{"compound": "bare NiAl (110) substrate", "system": "C atom (bonded to O and S, and to 2 Ni of the surface) of intact adsorbed COS, surface coverage 1.08 nm⁻²", "method": "PBEsol ΔSCF on r2SCAN+rVV10 geometries", "remark": "not checked against measurements; at best metastable, as a reacted form is lower", "C 1s CLS with the bare substrate's work function added, vs. gaseous COS (C site bonded to O and S) [eV]": -4.77}
{"compound": "the reaction 3 Ir(EtCp)(cod)(g) + 5 SiH3CH3(g) → Ir3Si5(s) + 3 cyclo[C(CHCH3)CHCHCHCH](g) + 3 CHCCCH(g) + 17/2 C2H2(g) + 23 H2(g)", "system": "cod: 1,5-cyclooctadiene", "method": "ωB97M(2) with measured sublimation enthalpies and rev-vdW-DF2's formation energy of the solid", "remark": "the same calculation in ωB97M-V missed its lab check", "Δ_rH(298 K) [eV]": 36.44}
{"compound": "bcc Mo Σ9 (114)[1-10] symmetrical tilt grain boundary containing Mn", "system": "substituted for Mo, areal solute concentration 2.37 atoms/nm²", "method": "r2SCAN + Landauer transport", "remark": "this method missed its lab check on pure metals' clean boundaries; what a magnetic solute adds depends strongly on the functional; the functionals differ on the solute's moment; may not be converged", "specific resistance for spin-up electrons [fΩ m²]": 1.87, "spin-down channel area-specific resistance [fΩ m²]": 1.66}
{"compound": "bare Cu(111)", "system": "reaction Si(nPr)Cl3 → Si(nPr)Cl2* + Cl* (Si(nPr)Cl3 = trichloro(propyl)silane), 0.88 nm² cell", "method": "r2SCAN+rVV10", "transition-state Bader charge of the reacting Cu atom [e]": -0.07, "transition-state Bader charge of the reacting Si atom [e]": 2.58, "transition-state Bader charge of the reacting Cl atom [e]": -0.70}
{"compound": "reaction SiCl3I(g) → SiCl3(g) + I(g)", "method": "PBE0-D3(BJ)//ωB97X-D3(BJ)", "remark": "not checked against measurements", "bond dissociation energy D_0 [eV]": 3.05}
{"compound": "prereaction complex for the ligand exchange Ta(CH3)3Cl2(g) + SiH2Cl2(g) → Ta(CH3)2Cl3(g) + SiH2ClCH3(g)", "system": "singlet state", "method": "ωB97M-V//ωB97X-D3(BJ)", "remark": "not checked against measurements", "relative enthalpy at 298 K (vs. separated reactants) [kJ/mol]": -12.8}
{"compound": "single W vacancy at the bcc-W(111) surface", "system": "unreconstructed", "method": "PBEsol", "remark": "the same calculation in r2SCAN missed its lab check on pure metals' adatoms; this ideal face wouldn't be stable in equilibrium", "migration energy barrier [eV]": 2.02, "activation energy of diffusion, formation plus migration [eV]": 2.82}
{"compound": "gas-phase dissociative electron attachment e⁻ + Ti(C5Me5)(OMe)3 → Ti(C5Me5)(OMe)2 + OCH3⁻", "method": "PBE0-D3(BJ)//ωB97X-D3(BJ)", "remark": "not checked against measurements", "thermochemical threshold at 0 K [eV]": 2.08}
{"compound": "monoclinic hafnium oxide", "system": "Hg incorporated on the Hf sublattice, net spin moment: 1 μB for charge -3, 0 μB for charge -4, metastable defect configuration for charge -4", "method": "DD-r2SCAN", "remark": "one charge is never the lowest (negative U); the host also self-traps holes; such values missed their lab check", "vertical emission energy for radiative hole capture at charge state -4 [eV]": 3.46}
{"compound": "(111) slab in vacuum with 3 cation layers cleaved from bulk cubic ZrO2 (space group P-43m)", "system": "clean surface, symmetry-constrained", "method": "LDA on r2SCAN+rVV10 geometries", "remark": "not checked against measurements; keeps its phase only while its symmetry is held", "specific surface energy (mean of both faces) [J m⁻²]": 1.37, "energy measured from that of the bulk P21/c monoclinic structure [meV per cation]": 706.4, "unsigned vacuum potential jump ΔV_vac between opposite faces [eV]": 0.05}
{"compound": "low-density amorphous InGaZnO4 (5.24 g/cm³)", "system": "O atom (bonded to 2 Ga and 1 Zn; 3.21 Å from the defect) at interstitial H (charge -1; as H on metal; nearest metals Ga at 1.6 Å, Zn at 1.8 Å, Ga at 3.0 Å, Zn at 3.2 Å and Ga at 3.3 Å)", "method": "LAK on r2SCAN geometries", "remark": "such values missed their lab check; a learned potential made the glass; usually not the lowest form at this charge", "C_Q(¹⁷O) [MHz]": 5.00}
{"compound": "zinc-blende GaAs", "space_group": "F-43m", "system": "O on As's site next to a vacancy of Ga, charge 0, spin 1, about Cs symmetry, nucleus: As with 4 Ga at 2.45 to 2.48 Å, 4.13 Å from the atom with the most spin, mean of 2 alike", "method": "HSE06", "remark": "the isotropic part lacks core polarization; in a test radical the isotropic part was over 25% off the all-electron value", "⁷⁵As principal hyperfine coupling constant of smallest magnitude [MHz]": 5.84, "intermediate-magnitude principal value of the ⁷⁵As hyperfine tensor [MHz]": 6.39, "largest-magnitude principal value of the ⁷⁵As hyperfine tensor [MHz]": 28.1}
{"compound": "CH4 adsorbed on 4H-SiC(0001), with one H on each top Si atom", "system": "coverage 1.02 per nm², intact", "method": "r2SCAN+rVV10", "remark": "not checked against measurements", "E_ads (negative for stable adsorption) [eV]": -0.09}
{"compound": "pristine bixbyite-type In2O3(111)", "system": "C atom (in C3H9Si; bonded to 3 H and Si; C-Si 1.88 Å) of the adsorbed product of the step SiMe3(NMe2) → SiMe3* + NMe2*, surface coverage 0.56 nm⁻²", "method": "r2SCAN+rVV10", "remark": "the product may have lower forms", "shortest C-H bond distance [Å]": 1.09, "d_max(C–H) [Å]": 1.10, "vertical position with respect to the top non-H surface atom prior to adsorption [Å]": 2.1}
{"compound": "Ga-Zn-O in the amorphous phase (Ga:Zn at. ratio 1:5)", "system": "O atom (bonded to 1 Ga and 3 Zn; 3.08 Å from the defect) at an O vacancy holding one H (charge +1; as H on metal; the missing O was bonded to 4 Zn; nearest metals Zn at 1.7 Å, Zn at 2.1 Å, Zn at 2.8 Å, Zn at 3.2 Å and Zn at 3.6 Å)", "method": "LAK on r2SCAN geometries", "remark": "such values missed their lab check; a learned potential made the glass; includes a lasting rearrangement of the glass", "C_Q(¹⁷O) [MHz]": 3.09}
{"compound": "(0001) face of beta-Si3N4 carrying 6.0 NH2 sites and 6.0 NH sites per nm²", "system": "band of the Si-N stretch of NH2 bonded to Si (mixed with the motion of the slab's own bonds; 2 modes per cell) at the reacting site before the step N-H* + SiMe3(NMe2) → N-SiMe2(NMe2)* + CH4, slab model with a cell area of 1.5 nm²", "method": "r2SCAN+rVV10", "remark": "not checked against measurements", "infrared intensity per cell for polarization perpendicular to the surface [km/mol]": 44}
{"compound": "(2×1)-reconstructed Si(100) with each dimer capped by one NH2 and one H (NH2 groups all on the same side of the row)", "system": "inhibitor layer of butanethiol (bound by BuSH + NH2* → C4H9S* + NH3), 1.18 nm² periodic slab model", "method": "ωB97M-V//r2SCAN+rVV10", "remark": "r2SCAN+rVV10 missed its lab check on layers' densities and losses; this layer may not form", "θ_sat, until sites run out or further molecules gain over 0.5 eV less than the first [molecules per nm²]": 3.4}
{"compound": "In-Zn-O in the amorphous phase (In:Zn at. ratio 1:1)", "system": "Zn atom (bonded to 4 O; 3.34 Å from the defect) at an O vacancy holding one H (charge +1; as H on metal; the missing O was bonded to 4 In; nearest metals In at 2.1 Å, In at 2.2 Å, In at 2.2 Å, In at 2.4 Å and Zn at 3.5 Å)", "method": "r2SCAN", "remark": "such values missed their lab check; a learned potential made the glass", "⁶⁷Zn quadrupole coupling C_Q (eQV_zz/h) [MHz]": 24.3, "electric field gradient asymmetry parameter": 0.24}
{"compound": "substoichiometric polar Pca2_1 ZrO2 with uncompensated oxygen vacancies occupying 1.56% of the O sublattice", "system": "(111) thin film biaxially strained by -2%, Zr32O63 simulation cell, single-domain state, x_1 along the long axis, x_3 along P measured from fluorite", "method": "LDA", "remark": "not checked against measurements", "elastic stiffness constant C44 [GPa]": 89, "elastic stiffness constant C55 [GPa]": 103, "elastic stiffness constant C66 [GPa]": 140}
{"compound": "system of two uncharged La atoms in free space", "system": "lowest-energy state found, with respect to the isolated atoms", "method": "scalar-relativistic PBE0", "remark": "not checked against measurements", "two-body interaction energy at 1.4 Å separation [eV]": 77.65, "two-body interaction energy at 1.5 Å separation [eV]": 52.54, "two-body interaction energy at 1.6 Å separation [eV]": 34.80, "two-body interaction energy at 1.8 Å separation [eV]": 14.28, "two-body interaction energy at 2 Å separation [eV]": 4.516, "two-body interaction energy at 2.2 Å separation [eV]": -0.233}
{"compound": "the gas-phase reaction GeMe3(NEt2) → GeMe3(NHEt) + C2H4", "method": "transition-state theory on r2SCAN-D4//PBE0-D3(BJ)", "remark": "not checked against measurements", "log10 of the high-pressure-limit rate constant in s⁻¹ at 200 °C": -14.6, "log10 of the high-pressure-limit rate constant in s⁻¹ at 300 °C": -9.7, "log10 of the high-pressure-limit rate constant in s⁻¹ at 400 °C": -6.3}
{"compound": "Sr-Hf co-doped wurtzite AlN with 25% Sr and 25% Hf on the cation sites", "system": "fully relaxed, single Al24Sr12Hf12N48 SQS", "method": "r2SCAN+rVV10", "average Bader charge of Al [e]": 2.48, "average Bader charge of Sr [e]": 1.43, "average Bader charge of Hf [e]": 2.27, "average Bader charge of N [e]": -2.16}
{"compound": "scandium monochloride", "space_group": "R-3m, No. 166", "method": "RPBE//rev-vdW-DF2", "remark": "open d shells are described poorly without a U; only collinear orders in a small cell were searched", "net magnetic moment per f.u. [Bohr magnetons]": 0.75, "maximum atomic magnetic moment μ_max [Bohr magnetons]": 0.77}
{"compound": "alumina", "space_group": "R-3c, No. 167", "system": "(0001) cleavage, α-Al2O3 structure type, two aluminum-terminated surfaces, bulk layer spacing 0.48 Å at the cut", "method": "r2SCAN", "broken-bond density [per nm²]": 30.6, "longitudinal elastic constant normal to the plane [GPa]": 509}
{"compound": "gas-phase dissociative ionization e⁻ + Mo(CO)4(NMe3) → Mo(CO)3(NMe3)⁺ + CO + 2 e⁻", "method": "ωB97M-V//ωB97X-D3(BJ)", "remark": "not checked against measurements; far from the other functionals", "thermochemical threshold at 0 K [eV]": 8.05}
{"compound": "a-TiO2 with a surface OH coverage of 4.1 per nm²", "system": "reaction O-H* + Ru(EtCp)(dmpd) → O-Ru(dmpd)* + EtCpH (Ru(EtCp)(dmpd) = (2,4-dimethylpentadienyl)(ethylcyclopentadienyl)ruthenium), 1.46 nm² periodic slab model", "method": "r2SCAN+rVV10", "remark": "one patch of a glass that a learned potential made", "transition-state Bader charge of the reacting O atom [e]": -0.99, "transition-state Bader charge of the reacting H atom [e]": 0.13, "transition-state Bader charge of the reacting Ru atom [e]": 0.83}
{"compound": "alpha-SnO", "space_group": "P4/nmm", "system": "S on O's site", "method": "DD-RSH-CAM", "remark": "this method missed its lab check", "only stable charge state [e]": 0.00}
{"compound": "gaseous TiF2(NH2)⁻", "system": "singlet, anion of: amidodifluorotitanium", "method": "ωB97X-D3(BJ)", "remark": "a ground state's spin is unsure", "zero-point energy E_ZP [eV]": 0.722, "lowest vibrational frequency in the harmonic approximation [1/cm]": 112, "highest harmonic vibrational frequency [1/cm]": 3626}
{"compound": "gaseous O3", "system": "name: ozone", "method": "r2SCAN-D4//ωB97X-D3(BJ)", "remark": "this method's mean absolute error is over its lab check's limit", "VIE [eV]": 12.56, "AEA [eV]": 2.34}
{"compound": "gas-phase dissociative ionization e⁻ + BMe2Br → BMeBr + CH3⁺ + 2 e⁻", "method": "CCSD(T)//ωB97X-D3(BJ)", "remark": "not checked against measurements", "thermochemical threshold at 0 K [eV]": 14.24}
{"compound": "a-SiO2 with a surface OH coverage of 4.1 per nm²", "system": "H2 adsorbed on a full inhibitor layer of acetic acid (bound by AcOH + OH* → C2H3O2* + H2O; 3.4 per nm²), 1.45 nm² supercell, gas pressure 10 Pa", "method": "transition-state theory on rev-vdW-DF2//r2SCAN+rVV10", "remark": "r2SCAN+rVV10 missed its lab check on layers' densities and losses; one patch of a glass that a learned potential made; the slab has a lower form", "common logarithm of the fraction of sites occupied by the intact molecule at equilibrium at 250 °C, disregarding reactions": -7.5}
{"compound": "tetragonal PbZr0.5Ti0.5O3(001) thin film (space group P4mm) with platinum (001) top and bottom electrodes shorted together", "system": "17 cation planes thick, ending in PbO, ordered alloy, fcc Pt strained to fit the film, abrupt single-domain model", "method": "HSE06 band edges on the r2SCAN+rVV10 line-up", "remark": "this method missed its lab check", "E_C − E_F at the interface that the polarisation points away from [eV]": 2.21, "electron injection barrier at the electrode to which the polarization points [eV]": 1.74, "hole barrier Φ_h at the interface with negative bound polarization charge [eV]": 1.33, "p-type Schottky barrier with polarisation pointing towards the interface [eV]": 1.79}